First-principles data

Li2HCl (R-3m), +3% biaxial strain in the (0001) plane by vdW-DF-cx -> harmonic mean of the directional hole effective masses 0.857 m_0, E_strain 5.641 meV per atom, mean in-plane stress (negative in compression) 2.240 GPa
C14H10Br2 (P21/c), at 0.5 GPa by r2SCAN+D3(BJ) -> harmonic mean of the directional hole effective masses 4.730 m_0